Simulation summary

GeSi (P63mc), temperature: 300 by self-consistent phonons (a learned potential corrected by r²SCAN, on DFT's structure as the potential relaxed it when warm) → lowest static frequency in the superlattice at 300 K by SCPH in a potential corrected to r2SCAN 42 cm⁻¹, static frequency of the softest mode that doubles the cell at 300 K by SCPH in a potential corrected to r2SCAN 42 cm⁻¹, static frequency of the lowest optical mode at Γ at 300 K by SCPH in a potential corrected to r2SCAN 67 cm⁻¹, anharmonicity σ at 300 K by SCPH in a potential corrected to r2SCAN 0.15, volume at 300 K by SCPH in a potential corrected to r2SCAN 21.43 Å³ per atom, vibrational free energy at 300 K by SCPH in a potential corrected to r2SCAN 12.3 meV per atom
SrCa2Zn4ON4 (R3m) by r2SCAN meta-GGA → shear modulus 84 GPa, Young's modulus 207 GPa